Formula, Case, Functional, Net Bader charge on the adsorbate [e], Work function change on adsorption [eV], Highest harmonic wavenumber of the adsorbate [cm-1]
HCO on the (110) surface of molybdenum precovered with 4.5 N(CH3)2 species per nm², lateral cell area: 1.12 nm², rev-vdW-DF2, -1.18, 0.04, 2864